At the r2SCAN+rVV10 level, the band of the antisymmetric deformation of CH3 bonded to N (the higher in wavenumber of 2 such; 3 modes per cell) at the reacting site after the step O-H* + Hf(NEtMe)4 → O-Hf(NEtMe)3* + HNEtMe on Si(100)-(2×1), with one OH and one H on each dimer, and every OH on the same side of the row (1.2 nm² cell) (remark: the product may have lower forms) shows a ν̃_harm of the band's lowest-wavenumber component of 1498 1/cm and a max. harmonic freq. in the band of 1504 1/cm.
According to r2SCAN+rVV10, the band of the symmetric C-H stretch of CH3 bonded to O (2 modes per cell) at the reacting site after the step O-H* + SiPh(OMe)3 → O-SiPh(OMe)2* + MeOH on α-cristobalite SiO2(101) with 4.9 single silanols per nm² (1.6 nm² cell) (remark: such values missed their lab check in r2SCAN+rVV10; the product may have lower forms) has a ν̃_harm of the band's lowest-wavenumber component of 3014 1/cm and a max. harmonic freq. in the band of 3020 1/cm.
According to r2SCAN+rVV10, the band of the rock of NH2 bonded to Si (the higher in wavenumber of 2 such; 5 modes per cell) at the reacting site after the step N-MoF5* + N2H4 → N-MoF4(NHNH2)* + HF (earlier: MoF6 binds at N-H and loses F as HF; one surface proton had also moved) on β-Si3N4(0001) with surface densities of 6.0 nm⁻² for NH2 and 6.0 nm⁻² for NH (1.5 nm² supercell) (remark: such values missed their lab check in r2SCAN+rVV10; the product may have lower forms; less sure, as it couples to atoms that were held) has a ν̃_harm of the band's lowest-wavenumber component of 849 1/cm and a max. harmonic freq. in the band of 896 1/cm.